A Gd-on-Sr substitution in Aurivillius-phase SBT [Cmc2$_1$, orthorhombic] was studied in DFT-HSE06, where its nearest-neighbor Gd-O distance (charge state +1) equals 2.37 Å and its Gd off-site displacement, q = +1 equals 0.15 Å.
Within r²SCAN+rVV10, a gain peak (mostly the antisymmetric C-H stretch of CH3 bonded to Si) in the infrared difference spectrum (after less before, reacting groups only, field normal to the surface, 20 cm-1 line width) of the step O-H* + SiMe3(NMe2) → O-SiMe3* + HNMe2 on SiO$_2$(101) (α-cristobalite, 4.9 single silanols/nm²) (slab model with a cell area of 1.6 nm²) (remark: such values missed their lab check in r2SCAN+rVV10; the product may have lower forms) is found to have a harmonic vibrational wavenumber ν̃ of 3098 cm⁻¹.
Pd$_2$Al$_3$ [P$\bar{3}$m1, trigonal] (D5₁₃, tension along [2$\bar{1}$$\bar{1}$0] with the transverse and shear stresses relaxed to zero) was studied in RPBE (remark: not checked against measurements; in r2SCAN an instability sets in before the peak), where its engineering strain corresponding to the ideal tensile strength equals 20 %.
Within r²SCAN+rVV10, the reaction W-O + HCl → W-Cl + H-O of one molecule with one W-O bond in WO$_3$ glass (at one typical 1.93 Å bond of the attacked WO6 unit, leaving O shared by 2 W with a bond angle of 109°, transition-state values) (remark: a learned potential made the glass; its cells are open ones, with large voids; the attacked bond doesn't fully break) is found to have an imaginary frequency (rest of the glass fixed) of 201 cm⁻¹, a W(attacked)–O(leaving) distance of 2.07 Å, a r(W_attacked–Cl_molecule) of 3.03 Å, a distance between the Cl of the molecule and the transferred H of 1.63 Å and an O(leaving)–H(transferred) distance of 1.12 Å.
Within LAK on r²SCAN geometries, a Ga atom (bonded to 4 O at 1.77 to 1.87 Å) in Ga$_2$O$_3$ in the amorphous phase (no defects, quench #8) (remark: such values missed their lab check; a learned potential made the glass) is found to have a ⁷¹Ga quadrupolar coupling constant C_Q of 22.1 MHz.
Within HSE06-D3//r²SCAN+rVV10, NH$_2$ on a 2×2 GaAs(100) surface terminated in As dimers, one H per dimer (coverage 0.78 per nm², reacted: NH3 (with H from the surface, unbound)) (remark: not checked against measurements; other products may be lower) is found to have a reactive adsorption energy from the gas (negative if exothermic) of -2.08 eV.
a near-interface Si dangling bond backed by three C, SiO$_2$ on 4H-SiC(1$\bar{1}$00) (0.2 Å into the 4H-SiC from interface 1, total charge 0, reaction: Si• + H2O → Si-OH + H) was studied in r²SCAN + harmonic transition-state theory (remark: one path at one site in one model; only H's modes are counted; no tunnelling; not checked against measurements), where its forward kinetic isotope effect, k$_H$/k$_D$, at 125 °C equals 7.2 and its forward kinetic isotope effect, k$_H$/k$_D$, at 400 °C equals 3.2.
Hf on La's site next to a vacancy of La in hexagonal La2O3 [P-3m1] (charge +1, spin 1/2, about C1 symmetry, nucleus: O with 4 La at 2.41 to 2.68 Å, 3.61 Å from the atom with the most spin) was studied in DFT-HSE06 (remark: a lower, rearranged state exists), where its smallest-magnitude principal value of the ¹⁷O hyperfine tensor equals -0.04 MHz, its ¹⁷O A-tensor eigenvalue of intermediate magnitude equals 0.04 MHz, its principal component of A(¹⁷O) with the largest absolute value equals -8.91 MHz and its core-polarization contribution to the ¹⁷O isotropic hyperfine coupling constant equals 2.41 MHz.
The band of the N-C stretch of CH2 bonded to C and N (mixed with the C-C stretch of CH3 bonded to C; rock of CH3 bonded to C; the lower in wavenumber of 2 such; one mode per cell) at the reacting site before the step N-Hf(NH2)(NEtMe)2* + NH3 → N-Hf(NH2)2(NEtMe)* + HNEtMe (earlier: Hf(NEtMe)4 binds at N-H and loses NEtMe as HNEtMe, then NH3 replaces the grafted group's NEtMe with NH2, releasing HNEtMe) on β-Si$_3$N$_4$(0001) surface terminated with 6.0 NH$_2$ and 6.0 NH per nm² (slab model with a cell area of 1.5 nm²) was studied in r²SCAN+rVV10, where its bond length averaged over the stretching bonds equals 1.452 Å, its axial component of the bond's Cartesian interatomic force constant equals 18.8 eV/Å² and its band composition (share of the assigned motion) equals 18 %.
diffusion of the pair of substitutional Cl and a vacancy on Ni sites in bulk NiAl was studied in DFT-r2SCAN (remark: this method missed its lab check), where its barrier to migration equals 3.03 eV.
Within HISS + transition-state theory with r²SCAN prefactors, H_O (one H on an O site) in amorphous In-Sn-Zn oxide with In:Sn:Zn = 4:1:1 (site-averaged) (remark: a learned potential made the glass; not checked against measurements; in r2SCAN it would probably ionise first at some sites) is found to have a log10 k$_{hop}$(100 °C) in s⁻¹, minimum-E$_a$ transfer of H from a metal cation to a lattice oxygen giving OH, charge state +1 of -1.5, a log10 k$_{hop}$(250 °C) in s⁻¹, minimum-E$_a$ transfer of H from a metal cation to a lattice oxygen giving OH, charge state +1 of 2.7 and a log10 k$_{hop}$(400 °C) in s⁻¹, minimum-E$_a$ transfer of H from a metal cation to a lattice oxygen giving OH, charge state +1 of 5.1.
Within r²SCAN ΔSCF on r²SCAN+rVV10 geometries, a surface O atom (bonded to H and 2 Zn; accepting an H bond from N; 0.4 Å above the adsorbate-free surface's top heavy atom) beside intact adsorbed HNMe2 on hydroxyl-terminated wurtzite ZnO(0001) with bridging OH at a surface density of 5.6 nm⁻² (surface concentration Γ = 0.92 nm⁻²) (remark: the slab has an unscreened polarization field; the slab's own field lowers the top's lines by roughly 0.2 eV against the substrate's; a bond of the surface opens) is found to have an O 1s BE (vs. E$_{vac}$ of the adsorbate-free surface, one-point calibration to experiment) of 534.58 eV, a binding energy offset of the oxygen 1s photoemission peak from the substrate's own peak of 1.30 eV and a ΔBE_initial(O 1s) vs. substrate peak of 0.26 eV.
gaseous P(NH2)(NHtBu)2 (name: aminobis(tert-butylamino)phosphine) was studied in binary-encounter-Bethe (BEB) theory on G0W0 levels//ωB97X-D3(BJ) (remark: this method missed its lab check), where its maximum total electron-impact ionization cross section equals 35.6 Å².
A Sn-on-Y substitution in bixbyite yttrium(III) oxide (on Y bonded to 6 O at 2.28 Å on average, magnetization 0 μB per cell at charge -1 and 1 μB per cell at charge -2) was studied in DD-r²SCAN + one-dimensional multiphonon theory with HSE06 coupling (remark: one charge is never the lowest (negative U); from an extrapolated curve; such values missed their lab check badly, and real capture can be far faster), where its direct non-radiative multiphonon capture cross-section for electrons at 300 K, defect initially in charge state -1 equals 5.3e-19 cm².
Within harmonic transition-state theory on RPBE//rev-vdW-DF2, the reaction Si2H6* → SiH3SiH2* + H* on Ni/Si-terminated NiSi(111) precovered with 2.6 PF3 per nm² (1.16 nm² cell) (remark: the layer rearranges into a higher form than its reference, and a lower one may exist; any barrier to entering the layer is left out) is found to have a log10 of the reactive sticking coefficient at 300 °C, neglecting site blocking by the layer of -13.7.
Within DFT-r2SCAN, W diffusion in Ru (bulk) (remark: this method missed its lab check) is found to have a relative energy of substitutional W, referenced to the most stable W state there of 0.00 eV and a ΔE(W_Ru–V_Ru) vs. the lowest-energy W configuration there of 2.81 eV.
Within RPBE, an isolated Fe adatom at the A-type step (square microfacet) of Ir(111) is found to have an energy at the lower step edge relative to the terrace of -1.033 eV.
Within PBE0-D3(BJ)/SMD//B3LYP-D4, aqueous Si–C bond cleavage in the low-k SiCOH model cluster Si(OSiH$_3$)$_2$(OH)–CH$_3$ by H2O with the assistance of ethylenediamine (3 additional explicit H₂O, etchant at 1 mol L⁻¹, associative reaction path) (remark: this method missed its lab check) is found to have a G$_{rel}$ of the reactant complex (RC) at 25 °C, with the infinitely separated reactants set to zero of 5.4 kJ mol⁻¹, a first transition-state free energy with respect to infinitely separated reactants (silicon–oxygen bond formation and hydrogen transfer, 25 °C) of 57.8 kJ mol⁻¹, a ΔG(separated reactants → intermediate adduct) at 25 °C of 47.2 kJ mol⁻¹, a G(TS2) − ΣG(isolated reactants) for Si–C bond breaking with H transfer at 25 °C of 151.4 kJ mol⁻¹ and a relative free energy of the product complex (PC) at 25 °C, with the sum of the isolated reactants set to zero of -86.9 kJ mol⁻¹.
Within DFT-r2SCAN, the C vacancy at the Si core of the vacancy-type Frank partial dislocation in silicon carbide (SiC) [P6$_3$mc, hexagonal] (4H polytype, b = 1/4[0001], line direction ⟨11-20⟩, fault plane (0001), lowest-energy core found, one defect every 12.3 Å along the line) is found to have a distance r from the core center, most stable site, charge state 0 of 0.8 Å and an excess Voronoi volume of its most stable site in the clean dislocation core, for charge state 0 of 8.6 %.
An O atom (bonded to 4 Zn at 1.95 to 2.07 Å) in amorphous oxide with a metal composition of In:Ga:Zn = 5:1:6 (no defects, quench #5) was studied in LAK on r²SCAN geometries (remark: such values missed their lab check; a learned potential made the glass), where its ¹⁷O quadrupole coupling C_Q (eQV_zz/h) equals 1.97 MHz.
the H$_2$ adsorbate on Rh(111) with an existing adlayer of 2.5 C5H4Me per nm² (periodic surface cell of 1.57 square nanometres) was studied in rev-vdW-DF2 (remark: an adsorbed state may be short-lived; only a state on top of the layer, and a chemisorbed one may have been missed; it may split as it lands), where its adsorbate net charge from Bader charge analysis equals 0.00 e, its change in work function due to adsorption equals 0.01 eV and its highest unscaled harmonic adsorbate frequency ω$_{max}$ equals 4278 cm⁻¹.
the vapor-phase conversion of AlH(CH$_3$)$_2$ and SiCl(CH$_3$)$_3$ into AlH(CH$_3$)Cl and Si(CH$_3$)$_4$ by exchange of ligands was studied in CCSD(T)//ωB97X-D3(BJ) (remark: not checked against measurements), where its 298 K activation enthalpy for the singlet channel measured from the separated-reactant asymptote equals 92.6 kJ mol⁻¹.
The etch step (*GeH)(*Si)2Si(OH) + HF(g) + H2O(g) → (*GeH)(*Si)2SiF + H2O(g) + H2O(g) (HF replacing OH, with H2O as the proton's relay) on Si0.5Ge0.5(100), with OH on each dimer's Si and H on its Ge, on alternate sides of the row (at the Si that starts bonded to O at 1.66, Si at 2.35, Si at 2.36 and Ge at 2.47 Å, whose 1.66 Å bond breaks, 1.22 nm² cell) was studied in r²SCAN+rVV10 (remark: one random arrangement of the alloy; the saddle covers only part of the step), where its Si-F distance at the transition state (a bond that the reaction forms) equals 1.75 Å, its O···H distance in the TS, shorter of the two bonds that form equals 1.00 Å, its transition-state O-H distance, longer of the two bonds made equals 1.52 Å, its scissile F–H bond length in the transition structure equals 1.71 Å, its scissile O–H bond length in the transition structure equals 1.05 Å and its scissile Si–O bond length in the transition structure equals 1.75 Å.
Within DFT-PBEsol, anatase TiO$_2$ co-doped with 1 Y and 1 P on Ti sites per 16 formula units (lowest in energy of the configurations tested, no applied stress, space group Pm) (remark: not checked against measurements) is found to have a lowest non-acoustic phonon frequency at the gamma point (48-atom cell, LO-TO splitting omitted) of 47 cm⁻¹ and a highest Γ-point optical phonon frequency (48-atom cell, without LO-TO splitting) of 982 cm⁻¹.
the gas-phase reaction Ru(Me-amd)2(CO)2 → Ru(Me-amd)(CO)2 + Me-amd (Me-amd: N,N'-dimethylacetamidinate) was studied in a collision-limit estimate on r²SCAN-D4//PBE0-D3(BJ) with Lindemann falloff (remark: not checked against measurements), where its lg(k$_{upper}$ / s⁻¹) at 300 °C, 100 Pa of N$_2$ equals -5.5.
the bimolecular gas-phase abstraction step H + Ti(CH$_3$)Cl$_3$ → Ti(CH$_2$)Cl$_3$ + H$_2$ was studied in PW6B95-D3(BJ)//ωB97X-D3(BJ) (remark: the same calculation in ωB97M-V missed its lab check on transition metals' reaction enthalpies), where its 298 K reaction enthalpy equals -19.1 kJ mol⁻¹.
Within DFT-HSE06, a Si-on-P substitution in ordered Ga$_{0.75}$Al$_{0.25}$P [P$\bar{4}$3m, cubic] (chemically ordered alloy, elemental reservoirs (Δμ$_i$ = 0 for all species)) (remark: not checked against measurements) is found to have a defect formation energy E^f for a mid-gap Fermi level of 1.81 eV, a q minimizing the formation energy E$_f$(q) at E$_F$ = E$_g$/2 above the VBM of -1 e and an E$_f$(q = -1, E$_F$ = E$_{VBM}$) of 2.96 eV.
An oxygen divacancy (V$_\text{O}$–V$_\text{O}$) in θ-aluminium oxide [C2/m, monoclinic] (charge +1, spin 1/2, on the O site with 3 Al at a mean 1.83 Å and the O site with 3 Al at a mean 1.79 Å, about C1 symmetry, nucleus: Al with 5 O at 1.84 to 1.96 Å, 3.48 Å from the atom with the most spin) was studied in DFT-HSE06 (remark: this charge is never the stable one; the isotropic part lacks core polarization), where its aluminum-27 A-tensor principal value closest to zero equals 59.7 MHz, its intermediate-magnitude principal value of the ²⁷Al hyperfine tensor equals 59.8 MHz and its aluminum-27 A-tensor principal value with the largest magnitude equals 81.6 MHz.
SiHCl2 adsorbed on Ru/Si-terminated CsCl-type RuSi(110) precovered with 2.1 tmm per nm² (0.97 nm² cell, tmm: trimethylenemethane) was studied in r²SCAN+rVV10//rev-vdW-DF2 (remark: the same calculation in rev-vdW-DF2 missed its lab check on clean surfaces), where its ΔE$_{form}$ with HCl, SiH$_4$ and H$_2$ gases as the energy reference equals -3.30 eV and its ΔE$_{ads}$ relative to the clean surface (positive = weaker adsorption) equals -0.02 eV.
The etch step *Zr + *OH + HCl(g) + H2O(g) → *Zr-Cl + H2O(g) + H2O(g) (HCl turning OH into H2O, with H2O as the proton's relay) on ZrO$_2$(001) (monoclinic phase), hydroxylated with 7.5 bridging OH/nm² (lateral cell size: 1.07 nm²) was studied in r²SCAN+rVV10, where its E$_{HOMO}$ (slab, before reaction, vs. vacuum) equals -7.10 eV, its pre-reaction lowest unoccupied energy level of the slab with respect to vacuum equals -2.71 eV, its position of the slab's highest occupied electronic level after the step and loss of any gaseous product (vacuum level set to zero) equals -7.00 eV and its vacuum-referenced energy of the slab's lowest unoccupied state after reaction and desorption of any volatile product equals -3.20 eV.
an O vacancy with added H near the interface of amorphous Al2O3 on monolayer MoS2 (1.5 Å into the amorphous Al2O3 from interface 1) was studied in HISS (remark: one site in one model; includes a wider rearrangement of the stack; a lower structure may be missing; not checked against measurements), where its energy to remove the bound H as a free atom, with E$_F$ at the CBM of monolayer MoS$_2$ equals 2.33 eV.
The band of the antisymmetric stretch of H bonded to Mo and Si (mixed with the symmetric stretch of H bonded to Mo and Si; 4 modes per cell) at the reacting site after the step Si2H6 → SiH3* + SiH3* on bare molybdenum (110) substrate (slab model with a cell area of 1.1 nm²) was studied in rev-vdW-DF2 (remark: not checked against measurements; the product may have lower forms), where its integrated IR absorption intensity per cell, polarised along the surface normal equals 3.7 km/mol.